* C12H10N2O4S (#2): r2SCAN+rVV10 V_zz at the S nucleus 6.31 ×10²¹ V/m², electric field gradient asymmetry η at the sulfur nucleus 0.09, magnitude of the S quadrupole coupling constant 10.6 MHz, highest NQR transition frequency for S 5.30 MHz
* Mo2P4O15 (#4): r2SCAN+U largest magnetic moment from the spin density integrated over an atomic sphere 0.43 μB, average spin splitting in the highest 1 eV of occupied states 0.002 eV, average spin splitting in the lowest 1 eV of unoccupied states 0.004 eV, altermagnetic stabilisation energy, min E_other − min E_AM -0.1 meV per magnetic atom
* Hf2FeIr2CuGa2 (#115): r²SCAN average Hf Bader charge 1.64 e, average Fe Bader charge -0.07 e, average Ir Bader charge -1.75 e, average Cu Bader charge -0.24 e, average Ga Bader charge 0.27 e
* RbHgRhCl6 (#149): r2SCAN+rVV10 shifted to the HSE06 gap direct-transition absorption onset at α = 1 × 10⁴ cm⁻¹ 3.68 eV, calculated energy difference ΔE (absorption onset minus band gap) 0.08 eV, direct-transition absorption onset at α = 10 × 10⁴ cm⁻¹ 4.49 eV, absorption coefficient at 589 nm from direct transitions 0.00 per μm, theoretical maximum power conversion efficiency of a 0.5 μm thick solar cell from direct absorption 0.6 %
* Li4TiIrO6 (#5): r²SCAN Ti 3d PDOS per atom integrated over occupied states 2.0, occupied Ti 3d band center relative to the valence band maximum -4.73 eV, Ir 5d PDOS per atom integrated over occupied states 6.7, occupied Ir 5d band center relative to the valence band maximum -3.76 eV, O 2p PDOS per atom integrated over occupied states 5.1, occupied O 2p band center relative to the valence band maximum -4.03 eV
* PbCuInCl6 (#163): r2SCAN+rVV10 V_zz at the In nucleus 0.67 ×10²¹ V/m², electric field gradient asymmetry η at the indium nucleus 0.00, magnitude of the In quadrupole coupling constant 12.6 MHz, highest NQR transition frequency for In 2.10 MHz, V_zz at the Cl nucleus -10.4 ×10²¹ V/m², electric field gradient asymmetry η at the chlorine nucleus 0.93
* Cu2ZnF6 (#58): r²SCAN E_form -2.0 eV per atom
* SrAgGa2 (#63): r²SCAN electronic density of states at the Fermi level N(E_F) 0.34 per eV per atom
* CrNi2Ir (#119): r²SCAN net magnetization 0.0 Bohr magnetons per atom
* GdRu4Sn6 (#121): r²SCAN electronic density of states at the Fermi level N(E_F) 0.58 per eV per atom
* K3Y3USe8 (R-3m): r2SCAN+rVV10 average K Bader charge 0.81 e, average Y Bader charge 1.97 e, average U Bader charge 1.99 e, average Se Bader charge -1.29 e
* AuSnPSe3 (#2): r2SCAN+rVV10 C24 -1.7 GPa, C25 -1.6 GPa, C26 -4.5 GPa, C34 -3.1 GPa, C35 -3.5 GPa, C36 0.3 GPa